## m-ZrO2, Os_Zr center, charge +3, spin 1/2, about C1 symmetry, nucleus: O with 1 Os at 1.84 Å and 2 Zr at 2.33 to 2.34 Å, 1.84 Å from the atom with the most spin
r2SCAN on HSE06 geometries results
remark: in a test radical the isotropic part was over 25% off the all-electron value
isotropic ¹⁷O hyperfine coupling a: -10.5 MHz
axial ¹⁷O hyperfine coupling b (A∥ = a + 2b): -16.5 MHz

## monoclinic HfO2 (space group P2_1/c, monoclinic), Sc_Hf center, charge +1, spin 1, about C1 symmetry, nucleus: O with 3 Hf at 2.05 to 2.20 Å, 4.03 Å from the atom with the most spin
HSE06 results
remark: a lower, rearranged state exists
isotropic ¹⁷O hyperfine coupling a: -9.63 MHz
axial ¹⁷O hyperfine coupling b (A∥ = a + 2b): -8.62 MHz
quadrupole coupling eQVzz/h of ¹⁷O: -2.14 MHz
field-gradient asymmetry η: 0.77
net spin on the atom (in its Voronoi cell): 0.100 electrons
net s spin on the atom (in its PAW sphere): 0.003 electrons

## theta-Al2O3 (space group C2/m, monoclinic), (N_O + N_O) complex, charge -1, spin 1/2, on the O site with 3 Al at a mean 1.79 Å and the O site with 3 Al at a mean 1.79 Å, about C2h symmetry, nucleus: O with 4 Al at 1.80 to 2.05 Å, 2.79 Å from the atom with the most spin, mean of 4 alike
HSE06 results
remark: this charge is never the stable one
isotropic ¹⁷O hyperfine coupling a: 3.97 MHz
axial ¹⁷O hyperfine coupling b (A∥ = a + 2b): -0.14 MHz
quadrupole coupling eQVzz/h of ¹⁷O: 1.19 MHz
field-gradient asymmetry η: 0.66
net spin on the atom (in its Voronoi cell): -0.003 electrons
net p spin on the atom (in its PAW sphere): -0.001 electrons

## alpha-quartz SiO2 (space group P3221), Tc on Si's site, charge 0, spin 1/2, about C2 symmetry, nucleus: O with 2 Si at 1.61 Å, 3.95 Å from the atom with the most spin, mean of 2 alike
DD-PBE0 on HSE06 geometries results
remark: the ground state is unsure
isotropic ¹⁷O hyperfine coupling a: -0.38 MHz
axial ¹⁷O hyperfine coupling b (A∥ = a + 2b): -0.32 MHz
quadrupole coupling eQVzz/h of ¹⁷O: -5.47 MHz
net spin on the atom (in its Voronoi cell): 0.001 electrons